Computed values

## Cu2ZnSiSeS3 (Cm, No. 8)
r2SCAN + spin-orbit coupling results
valence-band spin-splitting energy: 0.00 meV
SOC-induced conduction-band spin splitting: 1 meV
conduction-band spin-splitting coefficient α: 0.12 eV Å

## Sb3SBr7 (Cm)
r2SCAN + spin-orbit coupling results
valence-band spin-splitting energy: 27 meV
SOC-induced conduction-band spin splitting: 11 meV
conduction-band spin-splitting coefficient α: 0.34 eV Å

## AcPSe (I4mm, No. 107)
r2SCAN + spin-orbit coupling results
valence-band spin-splitting energy: 7 meV
valence-band linear Rashba/Dresselhaus spin-splitting coefficient: 0.15 eV Å
SOC-induced conduction-band spin splitting: 9 meV

## K3Tl(SeO3)2 (P-3, No. 147)
r2SCAN + spin-orbit coupling results
valence-band spin-splitting energy: 0.00 meV
valence-band linear Rashba/Dresselhaus spin-splitting coefficient: 0.00 eV Å
SOC-induced conduction-band spin splitting: 0.00 meV
conduction-band spin-splitting coefficient α: 0.00 eV Å

## Rb2ZrS4 (Pbca, No. 61)
r2SCAN + spin-orbit coupling results
valence-band spin-splitting energy: 0.00 meV
valence-band linear Rashba/Dresselhaus spin-splitting coefficient: 0.00 eV Å
SOC-induced conduction-band spin splitting: 0.00 meV
conduction-band spin-splitting coefficient α: 0.00 eV Å

## AgAlBrCl3 (P1)
r2SCAN + spin-orbit coupling results
valence-band spin-splitting energy: 7 meV
valence-band linear Rashba/Dresselhaus spin-splitting coefficient: 0.11 eV Å
SOC-induced conduction-band spin splitting: 0.00 meV

## Ba2InTe4 (P-1)
r2SCAN + spin-orbit coupling results
valence-band spin-splitting energy: 0.00 meV
valence-band linear Rashba/Dresselhaus spin-splitting coefficient: 0.00 eV Å
SOC-induced conduction-band spin splitting: 0.00 meV
conduction-band spin-splitting coefficient α: 0.00 eV Å

## CuAsTe2 (Pnma, No. 62)
r2SCAN + spin-orbit coupling results
valence-band spin-splitting energy: 0.00 meV
valence-band linear Rashba/Dresselhaus spin-splitting coefficient: 0.00 eV Å
SOC-induced conduction-band spin splitting: 0.00 meV
conduction-band spin-splitting coefficient α: 0.00 eV Å

## Sr3GeSe4 (Pmn21)
r2SCAN + spin-orbit coupling results
valence-band spin-splitting energy: 0.00 meV
valence-band linear Rashba/Dresselhaus spin-splitting coefficient: 0.08 eV Å
SOC-induced conduction-band spin splitting: 0.00 meV
conduction-band spin-splitting coefficient α: 0.15 eV Å

## ZrTeSe4 (C2/m, No. 12)
r2SCAN + spin-orbit coupling results
valence-band spin-splitting energy: 0.00 meV
valence-band linear Rashba/Dresselhaus spin-splitting coefficient: 0.00 eV Å
SOC-induced conduction-band spin splitting: 0.00 meV
conduction-band spin-splitting coefficient α: 0.00 eV Å

## Cs3RbK2Bi2 (P3m1, No. 156)
r2SCAN + spin-orbit coupling results
valence-band spin-splitting energy: 0.00 meV
SOC-induced conduction-band spin splitting: 0.00 meV

## La2Zn2SbAsO2 (P4mm, No. 99)
r2SCAN + spin-orbit coupling results
valence-band spin-splitting energy: 0.00 meV
SOC-induced conduction-band spin splitting: 0.00 meV

## RbAuSeS2 (C2/c, No. 15)
r2SCAN + spin-orbit coupling results
valence-band spin-splitting energy: 0.00 meV
valence-band linear Rashba/Dresselhaus spin-splitting coefficient: 0.00 eV Å
SOC-induced conduction-band spin splitting: 0.00 meV
conduction-band spin-splitting coefficient α: 0.00 eV Å

## Bi14MoO24 (P1, No. 1)
r2SCAN + spin-orbit coupling results
valence-band spin-splitting energy: 45 meV
SOC-induced conduction-band spin splitting: 19 meV
conduction-band spin-splitting coefficient α: 0.21 eV Å

## MgTe (Pmmn, No. 59)
r2SCAN + spin-orbit coupling results
valence-band spin-splitting energy: 0.00 meV
valence-band linear Rashba/Dresselhaus spin-splitting coefficient: 0.00 eV Å
SOC-induced conduction-band spin splitting: 0.00 meV
conduction-band spin-splitting coefficient α: 0.00 eV Å

## Mg2ZnO3 (P-3m1)
r2SCAN + spin-orbit coupling results
valence-band spin-splitting energy: 0.00 meV
valence-band linear Rashba/Dresselhaus spin-splitting coefficient: 0.00 eV Å
SOC-induced conduction-band spin splitting: 0.00 meV
conduction-band spin-splitting coefficient α: 0.00 eV Å

## SrCaU2O8 (R-3m, No. 166)
r2SCAN + spin-orbit coupling results
valence-band spin-splitting energy: 0.00 meV
valence-band linear Rashba/Dresselhaus spin-splitting coefficient: 0.00 eV Å
SOC-induced conduction-band spin splitting: 0.00 meV
conduction-band spin-splitting coefficient α: 0.00 eV Å

## SnSbO2Br (Cmcm, No. 63)
r2SCAN + spin-orbit coupling results
valence-band spin-splitting energy: 0.00 meV
valence-band linear Rashba/Dresselhaus spin-splitting coefficient: 0.00 eV Å
SOC-induced conduction-band spin splitting: 0.00 meV
conduction-band spin-splitting coefficient α: 0.00 eV Å

## RbPbSb (P6_3mc, No. 186)
r2SCAN + spin-orbit coupling results
valence-band spin-splitting energy: 220 meV
SOC-induced conduction-band spin splitting: 390 meV

## Cs2ThF6 (Immm, No. 71)
r2SCAN + spin-orbit coupling results
valence-band spin-splitting energy: 0.00 meV
valence-band linear Rashba/Dresselhaus spin-splitting coefficient: 0.00 eV Å
SOC-induced conduction-band spin splitting: 0.00 meV
conduction-band spin-splitting coefficient α: 0.00 eV Å

## Cs3KBi2O5 (Cm, No. 8)
r2SCAN + spin-orbit coupling results
valence-band spin-splitting energy: 0.00 meV
SOC-induced conduction-band spin splitting: 96 meV
conduction-band spin-splitting coefficient α: 0.27 eV Å

## NaNb2O4(PO4) (P2_12_12_1, No. 19)
r2SCAN + spin-orbit coupling results
valence-band spin-splitting energy: 0.00 meV
SOC-induced conduction-band spin splitting: 0.00 meV

## C12H17N3O2 (P-1, No. 2)
r2SCAN + spin-orbit coupling results
valence-band spin-splitting energy: 0.00 meV
valence-band linear Rashba/Dresselhaus spin-splitting coefficient: 0.00 eV Å
SOC-induced conduction-band spin splitting: 0.00 meV
conduction-band spin-splitting coefficient α: 0.00 eV Å

## Rb2SeBr2Cl4 (I4/mmm, No. 139)
r2SCAN + spin-orbit coupling results
valence-band spin-splitting energy: 0.00 meV
valence-band linear Rashba/Dresselhaus spin-splitting coefficient: 0.00 eV Å
SOC-induced conduction-band spin splitting: 0.00 meV
conduction-band spin-splitting coefficient α: 0.00 eV Å

## TlAgB2Br8 (R-3, No. 148)
r2SCAN + spin-orbit coupling results
valence-band spin-splitting energy: 0.00 meV
valence-band linear Rashba/Dresselhaus spin-splitting coefficient: 0.00 eV Å
SOC-induced conduction-band spin splitting: 0.00 meV
conduction-band spin-splitting coefficient α: 0.00 eV Å

## La7ScAl8O24 (Pm-3m, No. 221)
r2SCAN + spin-orbit coupling results
valence-band spin-splitting energy: 0.00 meV
valence-band linear Rashba/Dresselhaus spin-splitting coefficient: 0.00 eV Å
SOC-induced conduction-band spin splitting: 0.00 meV
conduction-band spin-splitting coefficient α: 0.00 eV Å

## RbHfTiN3 (Cmcm)
r2SCAN + spin-orbit coupling results
valence-band spin-splitting energy: 0.00 meV
valence-band linear Rashba/Dresselhaus spin-splitting coefficient: 0.00 eV Å
SOC-induced conduction-band spin splitting: 0.00 meV
conduction-band spin-splitting coefficient α: 0.00 eV Å

## iodosodalite (Na4Al3Si3O12I)
r2SCAN + spin-orbit coupling results
valence-band spin-splitting energy: 0.00 meV
SOC-induced conduction-band spin splitting: 0.00 meV

## CsLi2Cl3 (Pbcn, No. 60)
r2SCAN + spin-orbit coupling results
valence-band spin-splitting energy: 0.00 meV
valence-band linear Rashba/Dresselhaus spin-splitting coefficient: 0.00 eV Å
SOC-induced conduction-band spin splitting: 0.00 meV
conduction-band spin-splitting coefficient α: 0.00 eV Å

## MgB4 (Pnma, No. 62)
r2SCAN + spin-orbit coupling results
valence-band spin-splitting energy: 0.00 meV
valence-band linear Rashba/Dresselhaus spin-splitting coefficient: 0.00 eV Å
SOC-induced conduction-band spin splitting: 0.00 meV
conduction-band spin-splitting coefficient α: 0.00 eV Å

## C12H14N2O2S4 (P21/c)
r2SCAN + spin-orbit coupling results
valence-band spin-splitting energy: 0.00 meV
valence-band linear Rashba/Dresselhaus spin-splitting coefficient: 0.00 eV Å
SOC-induced conduction-band spin splitting: 0.00 meV
conduction-band spin-splitting coefficient α: 0.00 eV Å

## Ba3CeTh2P6 (C2/m, No. 12)
r2SCAN + spin-orbit coupling results
valence-band spin-splitting energy: 0.00 meV
valence-band linear Rashba/Dresselhaus spin-splitting coefficient: 0.00 eV Å
SOC-induced conduction-band spin splitting: 0.00 meV
conduction-band spin-splitting coefficient α: 0.00 eV Å